Calculations on a neutral Al-on-As antisite (site 2 of 6) in GaAl6As6Sb [Cm] (42-atom cell) with GGA-PBEsol (remark: doubtful: the moment doesn't fit the electron count, so bands are partly filled on this k-mesh) yield a total magnetization of the cell of 0.835 μB and a maximum spin magnetic moment on a single atom of 0.129 μB.